Calculations on the band of the Si-H stretch of SiH bonded to three Si (4 modes per cell) beside the reacting site before the step SiCl4(g) → SiCl3* + Cl* (at two bonded surface atoms (bare Si and bare Si)) on H-terminated Si(110) (apart from the reaction site) (cell area 1.3 nm²) with r2SCAN+rVV10 (remark: not checked against measurements) yield an IR intensity per cell with the field normal to the surface of 37 km/mol. Calculations on Zn_Hf defect near the interface between amorphous HfO₂ and the amorphous InGaZnO₄ beneath it (6-coordinated site (all O) in amorphous HfO₂, 2.6 Å away from interface 2) with r²SCAN (remark: one site in one model; includes a wider rearrangement of the stack; involves a charge at which the stack's own anions bond to each other; not converged with the cell's size; the same calculation in HSE06 missed its lab check) yield a U_eff = E(q+1) + E(q−1) − 2E(q) at q = 0 of 0.04 eV. Calculations on a 3-atom Zn cluster on bare θ-TaN(0001), ending in Ta (lowest flat-lying form) with PBEsol yield a shortest Zn-Zn internuclear distance in the cluster of 2.84 Å, a shortest distance to a surface Ta atom of 2.53 Å, a cluster charge by Bader (QTAIM) partitioning of -0.56 e, a cluster-projected net spin moment, Hirshfeld scheme of 0.0 Bohr magnetons and an adhesion energy relative to the free cluster frozen in its supported geometry (positive = bound) of 5.88 eV. Calculations on the aqueous equilibrium [Au(C2H7NO)(H2O)]⁺ ⇌ [Au(C2H7NO)(OH)] + H⁺ (ligand, in any protonation state: ethanolamine) with ωB97M-V/SMD//B3LYP-D4 with 12 explicit outer waters plus a DLPNO-CCSD(T) correction found without them (remark: the same calculation in ωB97M-V/SMD missed its lab check; the method's mean absolute error on like measurements is 1.9 log units) yield an acidity constant pK_a at 25 °C of 4.0. Calculations on an O atom (bonded to 2 Ga; 3.56 Å from the defect) at an O vacancy (charge 0; the missing O was bonded to 2 In and 1 Ga; nearest metals Ga at 1.5 Å, In at 1.8 Å, In at 2.3 Å, Ga at 3.4 Å and Ga at 3.4 Å) in amorphous indium-gallium oxide (1:2 In:Ga) with r²SCAN (remark: not checked against measurements; a learned potential made the glass; with the core hole its sign may differ) yield an initial-state O 1s core-level binding energy shift relative to the O average in the defect-free film of -0.92 eV and an O 1s binding energy shift in the initial-state approximation, relative to the same atom without the defect of 0.05 eV. With r2SCAN molecular dynamics, we obtain for a struck Al lattice atom in aluminum trifluoride (AlF₃) (176-atom α-AlF₃ supercell at 0 K, 6-fold F-coordinated recoil atom, v ∥ [-0.28 1 -0.72 -0.28], 24° to the nearest bond, b = 0.8 Å for the F atom 1.6 Å ahead) a peak kinetic energy of the most energetic secondary recoil for a primary recoil of 42.8 eV of 13.8 eV, a peak kinetic energy of the most energetic secondary recoil for a primary recoil of 51.4 eV of 16.1 eV, a peak kinetic energy of the most energetic secondary recoil for a primary recoil of 61.6 eV of 18.5 eV, a peak kinetic energy of the most energetic secondary recoil for a primary recoil of 67.5 eV of 19.9 eV and a peak kinetic energy of the most energetic secondary recoil for a primary recoil of 74 eV of 21.1 eV. Calculations on Se at the coincidence interface of Cu(111) with N-terminated TiN(111) (one solute atom per 0.66 nm², matched at 4:3 surface cells, rotated by 30°, TiN strained by -2.4% and -2.4%) with RPBE (remark: the same calculation in r2SCAN missed its lab check; an idealized interface, with no sites tried inside the TiN) yield an effect of solute on work of separation, per solute atom, Rice-Wang (positive = cohesion-enhancing, negative = embrittling), TiN-side fracture surface carrying the solute of -0.17 eV. With LAK on r2SCAN geometries, we obtain for an O atom (bonded to 2 In and 2 Zn; to 2 In and 1 Zn without the defect; 3.17 Å from the defect) at an O vacancy holding one H (charge -1; as H on metal; the missing O was bonded to 1 In, 1 Ga and 2 Zn; nearest metals In at 1.6 Å, Ga at 1.6 Å, Zn at 2.5 Å, Ga at 2.9 Å and Zn at 2.9 Å) in amorphous multicomponent oxide with In, Ga and Zn cations in a mole ratio of 1:1:2 (remark: such values missed their lab check; a learned potential made the glass; metals trap two of the electrons, and in HSE06 such forms are almost never as stable as charge +1) an oxygen-17 quadrupolar coupling C_Q of -2.96 MHz. With rev-vdW-DF2, we obtain for H at a subsurface interstitial site of Cu(100) (6 H* per cell, areal density 10.2 nm⁻², weakest-binding one moved to its minimum-energy site in the first 2.15 Å under the surface, other H* staying adsorbed) (remark: a host atom moved far off its site; metastable, as a structure with another adatom moved lies lower) a vertical position of H above the clean surface's outermost atoms of -0.26 Å, a d_min(H–Cu) of 1.72 Å, a shortest distance from this hydrogen atom to another hydrogen atom of the layer of 2.89 Å and a net charge on hydrogen (Bader partitioning) of -0.27 e. With LAK ΔSCF on r2SCAN geometries, we obtain for an O atom (neighbours Ga at 1.87 Å (which has 4 O), Ga at 1.88 Å (5 O), Ga at 1.91 Å (5 O)) in amorphous In-Ga oxide (In:Ga = 1:5) (defect-free, quenched sample 7) (remark: not checked against measurements; a learned potential made the glass) a ΔBE(O 1s) relative to the O mean in the defect-free film of 0.63 eV. With r²SCAN, we obtain for interstitial Ir diffusion in hexagonal tantalum disilicide (TaSi₂) in P6₂22, No. 180 (remark: not checked against measurements) an energy barrier for migration parallel to [100] of 2.05 eV, a migration energy for three-dimensional diffusion of 2.38 eV and a dissolution energy of Ir at the rate-limiting saddle point (reference: bulk iridium) of 4.65 eV. Calculations on the etch step (*O)3Si(OH) + HF(g) + HF(g) → (*O)2SiF(OH) + *OH + HF(g) (HF breaking the Si-O back bond, with a second HF as the proton's relay) on α-quartz SiO₂(101̄0) surface with 7.6 vicinal Si-OH groups per nm² (1.31 nm² surface cell) with rev-vdW-DF2//r2SCAN+rVV10 (remark: not checked against measurements; a better way to the gas may need less) yield a desorption energy E_des of the volatile product of 0.77 eV. Calculations on polar orthorhombic (Pca21) HfO2 with Ti on 6.25% of the cation sites ((111) film at -2% biaxial strain, one quasi-random Hf30Ti2O64 cell, uniform polarization reversal with oxygen crossing the cation planes, through Pbcm) with HSE06 on r2SCAN+rVV10 geometries yield a theoretical band gap Eg (at the transition state) of 4.79 eV. Calculations on the aqueous cleavage of the Si-O bond of Si(CH3)2-O in the ring Si(CH3)2O(SiH2O)3 (a cluster model of a low-k organosilicate) by acid hydrolysis with H3O⁺ (microsolvated by 3 extra waters, 1 mol/L etchant, associative route) with ωB97M-V/SMD//B3LYP-D4 (remark: this method missed its lab check; probably too high, as the hydronium must stay beside the bond) yield a Gibbs free energy barrier at 25 °C (largest rise from the reactants or any preceding minimum) of 100.1 kJ/mol, a log₁₀(k_TST/s⁻¹) per bond (25 °C, [etchant] = 1 M) of -4.7 and a log10 k_Eyring (second order, per bond, k in L mol⁻¹ s⁻¹, dilute limit, 25 °C) of -4.7. With LDA, we obtain for rock salt-type Al₀.₇₅Sc₀.₂₅N:Mg,Ti (8.33% Mg, 8.33% Ti, relative to all cations) (unstressed, disorder represented by a single Al₂₈Sc₁₂Ti₄Mg₄N₄₈ quasirandom cell) (remark: not checked against measurements) a cell length a of 4.171 Å. Calculations on heavily Se-doped 4H-SiC (P6_3mc) with 2.78% substitution on the C sublattice (1.3×10²¹ cm⁻³) (neutral dopants in a periodic cell, on a hexagonal site adjacent to 4 Si, pure-host r2SCAN lattice, site symmetry m, spin-orbit coupling excluded) with r²SCAN (remark: not checked against measurements; another form is close in energy, and other methods may prefer it) yield a host-core-aligned shift of the valence band maximum (VBM) with doping of 0.002 eV, a band-unfolding weight of the VBM state of 91 % and a Se character of the VBM of 7.1 %.